CdI2-type hafnium(IV) sulfide, applied [11̄00]–[112̄0] shear of +1.5%
functional: r2SCAN0
calculated band gap: 2.7 eV
experimental value: unstrained HfS2 (P-3m1): band gap 1.96 eV (indirect)

Pb₃SnS₄ [R3̄m, rhombohedral], +1.2% (0001) biaxial strain
functional: r2SCAN
calculated band gap: 0.2 eV

ScPt₂Al₃ [P6/mmm, hexagonal]
functional: HSE06
calculated band gap: 0.0 eV

HgHfPd [P4/nmm, tetragonal]
functional: HSEsol
calculated band gap: 0.0 eV

Ti₃N [R3̄c, rhombohedral]
functional: HISS
calculated band gap: 0.0 eV

CdMgS2 [Pmn21], -1.2% uniaxial strain along [001]
functional: r2SCAN+D3(BJ)-ATM
calculated band gap: 2.6 eV

Zn₃Ag [P6̄m2, hexagonal], at the lattice parameters of Au₃Ag
functional: HSE06
calculated band gap: 0.0 eV
experimental value: unstrained Ag0.25Zn0.75 (alloy, P63/mmc): band gap 0 eV (a metal, no gap)

Hf₂CSe [P6₃/mmc, hexagonal]
functional: HSE06
calculated band gap: 0.0 eV

In₄Sb₃P [Cm, monoclinic], uniaxially strained by +2% along [001]
functional: r2SCAN
calculated band gap: 0.0 eV

SrCaMgS₃ [C2/c, monoclinic]
functional: GW (G0W0 from r2SCAN)
calculated band gap: 4.4 eV

BaAu₂SnTe₄ [I222, orthorhombic]
functional: PBEsol
calculated band gap: 0.0 eV

SrLaRu₂Ge₂ [P4mm, tetragonal]
functional: HSE06
calculated band gap: 0.0 eV

Th2NSbO [P3m1], on the lattice of Th2NAsO
functional: HSE06
calculated band gap: 0.6 eV

SrCaTe₂ [P4/mmm, tetragonal]
functional: LDA+SOC
calculated band gap: 1.2 eV

manganese diboride [Cmmm, orthorhombic]
functional: HSE06
remark: not the ground state; doubtful: it relaxed to a cell whose proportions differ from the given one's by over 8%
calculated band gap: 0.0 eV
experimental value: MnB2 (P6/mmm): band gap 0 eV (a metal, no gap)

thortveitite (scandium pyrosilicate) [C2/m, monoclinic], +1% strain along the [001] axis, no transverse cell relaxation
functional: B1WC
calculated band gap: 6.1 eV

Hg₈SSe₇ [P3m1, trigonal]
functional: HSE06
calculated band gap: 0.0 eV

FeCo₅ [P6̄2m, hexagonal]
functional: r2SCAN
calculated band gap: 0.0 eV

Rb₂ZrCl₂Br₄ [C2/m, monoclinic], uniaxially strained by +2% along [010]
functional: HSE06
calculated band gap: 4.1 eV

Co₃Si [P6₃/mmc, hexagonal], uniaxially strained by -1.2% along [0001]
functional: PBEsol
calculated band gap: 0.0 eV
experimental value: unstrained Co3Si (phase not stated): band gap 0 eV (metallic, no gap)

Sc₃BiSeTe₅ [Cm, monoclinic], -2% (100) biaxial strain
functional: HSE06
calculated band gap: 1.2 eV

Cd4PbS5 [R3m]
functional: HSE06
calculated band gap: 2.1 eV

Hg₂GePbBi₄ [I4̄, tetragonal]
functional: HSE06
calculated band gap: 0.0 eV

Mg₂Hg₅S₇ [R3m, rhombohedral], applied [0001]–[11̄00] shear of +3%
functional: r2SCAN
calculated band gap: 0.4 eV